Q: What does r2SCAN+rVV10 give for an anatase TiO2 supercell of 16 formula units with 1 Y and 1 Ta substituting for Ti (minimum-energy configuration among those examined, symmetry P1, at zero applied stress, ideal anatase axes ordered a ≤ b) (remark: this method missed its lab check; the cell is polar, so this may be a frozen ferroelectric's response)?
A: The soft-mode frequency ωs in the a direction is 248 cm⁻¹, the soft-mode frequency along the b axis is 243 cm⁻¹, the soft phonon frequency for polarization along c is 315 cm⁻¹, the relative weight of the soft mode in the phonon part of the permittivity (E ∥ a) is 0.43, the soft-mode fraction of the ionic dielectric constant along b is 0.38 and the Δε_soft/ε_ion along c is 0.20.

Q: What does optB86b-vdW on r2SCAN geometries give for titanium-site iron (Fe_Ti) in TiAl3 [I4/mmm] (remark: not checked against measurements)?
A: The Fe impurity formation energy, referenced to bulk Fe and bulk Ti is 1.25 eV.

Task: estimate the optB88-vdW//r2SCAN+rVV10 result for the reaction Mo(PhEt)2 → Mo(PhEt)* + PhEt (Mo(PhEt)2 = bis(ethylbenzene)molybdenum) at a full inhibitor layer of acetylacetone (enol) (bound by Hacac + NH2* → C5H7O2* + NH3; 3.4 per nm²), less one molecule per cell, on amorphous Si3N4 with surface densities of 4.3 NH2 and 4.3 NH per nm² (cell footprint 1.16 nm²) (remark: not checked against measurements; crowded by its periodic images; from a constrained structure, not a true saddle; its edge-sharing tetrahedra may be unusually reactive; one patch of a glass that a learned potential made; the slab has a lower form; the true top may be higher).
Answer: activation barrier from the adsorbed state 3.36 eV

Q: What does r2SCAN+rVV10 give for wurtzite AlN with Gd on 33.3% of the cation sites ((0001) film at +1% biaxial strain, one quasi-random Al32Gd16N48 cell, single domain) (remark: this method missed its lab check)?
A: The piezoelectric strain coefficient d33,f of a clamped thin film, normal to the film plane is 8.70 pm/V.

Q: What does r2SCAN+rVV10 give for tricarbonyl(1,3-cyclohexadiene)ruthenium adsorbed on TiN(111), with a full layer of O in the places of the next N, and H on one O in three (associative (non-dissociative) adsorption at 1.08 nm⁻²) (remark: not checked against measurements; an idealized termination)?
A: The E_ads (negative for stable adsorption) is -0.90 eV.

Q: What does ωB97M-V//ωB97X-D3(BJ) give for gaseous Li(allyl) (name: (allyl)lithium) (remark: more diffuse functions might bind the anion more)?
A: The Li 2s contribution to the orbital occupied by the extra electron at the optimized anion geometry is 73 %, the proportion of the added electron's orbital lying outside the occupied shells of the free atoms at the optimized anion geometry is 24 % and the root-mean-square (RMS) radius of the orbital occupied by the extra electron in the geometry-optimized anion is 4.1 angstrom.

Q: What does r2SCAN+rVV10 give for Y+Nb co-substituted ZrO2 with the tetragonal P42/nmc structure (cation-site fractions: 6.25% Y, 6.25% Nb) (film constrained in plane to the (001) net of the polar phase, biaxially strained by -2%, own lowest-energy orientation, alloy modeled by one Zr28Y2Nb2O64 SQS) (remark: not checked against measurements)?
A: The mean electronic dielectric constant is 5.11.

Q: What does RPBE//r2SCAN+rVV10 give for the reaction Ga* + 3 F* + SiBr4(g) → Ga vacancy + GaF2Br(g) + SiFBr3(g) at a top Ga atom (originally bonded to 3 F and 2 O) on fluorinated β-Ga2O3(010) with 11.6×10¹⁴ F/cm² (simulation cell with a 1.37 nm² cross-section parallel to the surface) (remark: r2SCAN+rVV10 missed its lab check on which materials etch; the surface is metastable, as it has a lower form)?
A: The net reaction energy per atom removed is 1.20 eV.

Q: What does ωB97M-V//r2SCAN+rVV10 give for the reaction Cl* + H* → HCl(g) (recombinative desorption) at neighbouring atoms of two dimers in one row (Si-Cl and Si-H) on otherwise H-terminated Si(001)-(2×1) (cell cross-section 2.36 nm² parallel to the surface) (remark: not checked against measurements)?
A: The reaction energy ΔEr to the isolated products is 3.51 eV.

Task: estimate the RPBE//rev-vdW-DF2 result for the reaction Cu(Me-amd)* + H* → Cu* + HMe-amd* on Cu(111) (HMe-amd: N,N'-dimethylacetamidine, Me-amd: N,N'-dimethylacetamidinate) (remark: the saddle is only one stage's, and another may be higher; DFT didn't follow the whole path).
Answer: Ea relative to separately adsorbed reactants 0.68 eV

Q: What does rev-vdW-DF2//r2SCAN+rVV10 give for the reaction Al* + 3 F* + 3 H2(g) → Al vacancy + AlH3(g) + 3 HF(g) at a top Al atom (originally bonded to 3 F and 3 O) on fluorinated α-Al2O3(0001), with 10.2 F per nm² (in a rebuilt form of the surface, 1.37 nm² cell) (remark: r2SCAN+rVV10 missed its lab check on which materials etch; the starting site has a lower form; the surface has many rebuilt forms, and lower ones may exist)?
A: The net reaction energy per atom removed is 9.13 eV.

Task: estimate the ωB97M-V/SMD//B3LYP-D4 result for hydrolysis of the Ge–Ge bond in the SiGe cluster model GeH(GeH3)(SiH3)-GeH3 in aqueous solution (neat H₂O, direct path not via an adduct, 3 added explicit H₂O) (remark: this method missed its lab check; a lower path may exist; ωB97M-V's barriers for Ge and SiGe are far above those from measured etch rates).
Answer: gas-phase electronic term ΔE‡_gas of the Gibbs energy of activation at 25 °C 270.5 kJ/mol, implicit-solvent correction to the activation free energy at 25 °C -128.3 kJ/mol, zero-point energy contribution to the Gibbs free energy of activation at 25 °C -5.0 kJ/mol, thermal enthalpy part of the Gibbs energy barrier at 25 °C 5.0 kJ/mol and −TΔS contribution to ΔG‡ at 25 °C 32.5 kJ/mol

Q: What does r2SCAN+rVV10 give for a 5-atom Cu cluster on Si0.5Ge0.5(100)-(2×1), with one H on each dimer atom (unreacted with the surface) (remark: this method missed its lab check; rests on an intact structure that is metastable against reacting with the surface)?
A: The energy of the heaped or upright form less the flat-lying form is 0.20 eV.

Task: estimate the HSE06 on r2SCAN geometries result for an O atom (bonded to 1 In and 3 Zn; 2.86 Å from the defect) at an O vacancy (charge 0; the missing O was bonded to 2 In and 2 Zn; nearest metals In at 2.0 Å, Zn at 2.0 Å, Zn at 2.1 Å, In at 2.4 Å and Zn at 3.4 Å) in amorphous indium zinc oxide with an atomic In:Zn ratio of 1:2 (remark: such values missed their lab check; a learned potential made the glass; it may ionize in a larger cell; the sign means little, as η is near 1).
Answer: ¹⁷O NMR quadrupolar coupling parameter C_Q -2.08 MHz

Task: estimate the scalar-relativistic r2SCAN result for an isolated Cl⁰–Mn⁰ atom pair (lowest electronic state found, interaction energy divided by the bare nuclear Coulomb repulsion) (remark: not checked against measurements).
Answer: interatomic screening function at 0.2 Å separation 0.266, interatomic screening function at 0.25 Å separation 0.211, interatomic screening function at 0.3 Å separation 0.166, interatomic screening function at 0.35 Å separation 0.131, interatomic screening function at 0.4 Å separation 0.105 and interatomic screening function at 0.45 Å separation 0.0847

Task: estimate the RPBE on rescaled PBEsol geometries result for B-steps, running along a close-packed direction with triangular microfacets, on the (111) surface of CoSi2 (fluorite phase, stoichiometric monolayer step from vicinal (331), unreconstructed 7.6 Å terraces topped by an intact Si-Co-Si triple layer, PBEsol-preferred edge termination at the middle of the chemical potential range, its most undercoordinated atom Co with 6 neighbors) (remark: the same calculation in r2SCAN+rVV10 missed its lab check).
Answer: energy to form one repeat length of step edge 503 meV and E_step per unit length 132.0 meV/Å

Task: estimate the rev-vdW-DF2 result for XeF2 on clean W(110) (coverage 0.88 per nm², reacted: split into Xe (on W) and 2 × F (on W), 2 Xe-F bonds opened).
Answer: minimum F-W distance between adsorbate F and surface W 2.14 angstrom

Task: estimate the LAK on r2SCAN geometries result for an In atom (bonded to 5 O; 3.02 Å from the defect) at an O vacancy holding two H (charge +2; as one H on metal and a hydroxyl; the missing O was bonded to 4 In; nearest metals In at 2.0 Å, In at 2.2 Å, In at 2.3 Å, In at 2.5 Å and Ga at 3.5 Å) in amorphous In-Ga-Zn oxide (In:Ga:Zn = 3:1:2) (remark: such values missed their lab check, which had only other elements; a learned potential made the glass; includes a lasting rearrangement of the glass; the sign means little, as η is near 1).
Answer: ¹¹⁵In quadrupole coupling C_Q (eQV_zz/h) 133 MHz

Task: estimate the scalar-relativistic r2SCAN result for a system of two uncharged Mg atoms in free space (lowest-lying electronic state obtained).
Answer: energy of the next electron configuration found above the lowest at 0.1 Å separation 0.69 eV, energy of the next electron configuration found above the lowest at 0.6 Å separation 0.55 eV, energy of the next electron configuration found above the lowest at 0.8 Å separation 0.58 eV, energy of the next electron configuration found above the lowest at 0.9 Å separation 0.34 eV, energy of the next electron configuration found above the lowest at 1 Å separation 0.22 eV and energy of the next electron configuration found above the lowest at 1.1 Å separation 0.15 eV

Task: estimate the PBE0-D3(BJ) on r2SCAN+rVV10 geometries result for the reaction Si-CH3 + HCl → Si-Cl + CH4 of one molecule with one Si-CH3 bond in hydrogenated amorphous silicon carbonitride (SiCN:H) with 39% H (modelled as Si36N22C28H54) (at one 1.86 Å bond picked as typical, with the attacked Si bonded to 2 N and 2 C, and the leaving C to 3 H and 1 Si at angles of 110°, 110° and 113° to the bond) (remark: the glass is a bond-switching model).
Answer: calculated Γ-point band gap of the cell before the molecule is introduced 5.67 eV, calculated cell bandgap at the Γ point with the molecule adjacent, prior to reaction 5.64 eV and calculated supercell band gap at Γ in the product state 5.65 eV

Task: estimate the PBEsol result for self-diffusion along the Σ9 (221)[1-10] symmetric tilt GB in fcc Au (remark: the same calculation in r2SCAN missed its lab check).
Answer: energy barrier for gold-vacancy migration parallel to [1-10] 0.30 eV, energy barrier for gold-vacancy migration parallel to [11-4] 0.36 eV, Au SIA migration energy along [1-10] 0.43 eV and Au SIA migration energy along [11-4] 0.45 eV

Q: What does PBE0-D3(BJ)//ωB97X-D3(BJ) give for the product complex of the gas-phase protolysis InCp + HCOOH → In(HCOO) + CpH (singlet) (remark: not checked against measurements)?
A: The enthalpy change from the free reactants at 298 K is -23.6 kJ/mol.

Task: estimate the r2SCAN with semicore states result for an O atom (bonded to 1 Ga and 2 Zn at 1.84 to 1.97 Å) in amorphous InGaZnO4 of low density (5.53 g/cm³) (defect-free, quenched sample 5) (remark: such values missed their lab check; a learned potential made the glass).
Answer: ¹⁷O NMR quadrupolar coupling parameter C_Q 4.47 MHz

Q: What does HSE06 give for a regular Si-Si bond with added F near the interface of nitrided SiO2 on Si(001) (1.2 Å from interface 1 on the Si side) (remark: one site in one model; shallow levels aren't counted)?
A: The stable charge state at the Si VBM is 1 e and the charge state of lowest formation energy at the Si conduction band minimum is -1 e.